Calculated properties

ScSi2NbO8 in I-4, neutral interstitial fluorine, 48-atom simulation cell, with respect to the elemental phases by GGA-PBEsol -> formation energy E_f 1.8 eV
shandite-type Sn2Co3S2, neutral vacant sulfur site, 28-atom simulation cell, with respect to the elemental phases by MS2 (remark: doubtful: it includes the strain energy of another functional's geometry) -> formation energy E_f 1.0 eV
Zr2Te in C2/m, neutral antisite zirconium on the tellurium sublattice (site 2 of 2), supercell size: 36 atoms, chemical potential limit: Zr-rich by GGA-PBEsol -> formation energy E_f 1.4 eV
CuPd in R-3m, neutral interstitial carbon, supercell size: 32 atoms, chemical potential limit: Pd-rich by HSE (remark: doubtful: it includes the strain energy of another functional's geometry) -> formation energy E_f 2.0 eV
Ni7Co3 in C2/m, neutral vacant nickel site (site 4 of 4), supercell size: 30 atoms, chemical potential limit: Ni-rich by MACE-MPA-0 (machine-learned potential) -> formation energy E_f 1.6 eV
PdNiGe in P4/nmm, neutral Ge-on-Pd antisite, 24-atom cell, from the pure elements by r²SCAN -> formation energy E_f 2.6 eV
Ga2In4P3As3 in P-4m2, neutral vacant indium site (site 2 of 2), 24-atom simulation cell, with respect to the elemental phases by HSE (remark: doubtful: it includes the strain energy of another functional's geometry) -> formation energy E_f 4.0 eV
PdTlF3 in Pm-3m, neutral vacant palladium site, 40-atom simulation cell, with respect to the elemental phases by r²SCAN+SOC -> formation energy E_f -0.7 eV
Al7Ta in Fm-3m, neutral antisite aluminum on the tantalum sublattice, supercell size: 64 atoms, chemical potential limit: Al-rich by SG4 (remark: doubtful) -> formation energy E_f -0.5 eV
Hf5Mo5Ge6 in P321, neutral Hf vacancy (15-fold site), 32-atom cell, from the pure elements by OFR2 (remark: doubtful: it includes the strain energy of another functional's geometry) -> formation energy E_f 2.5 eV
CuLi3Cl4 in R3m, neutral vacant copper site, 32-atom simulation cell, with respect to the elemental phases by GGA-PBEsol -> formation energy E_f -0.1 eV
Al3IrTi in Pm-3m, neutral interstitial boron, 30-atom simulation cell, with respect to the elemental phases by GGA-PBEsol -> formation energy E_f 2.6 eV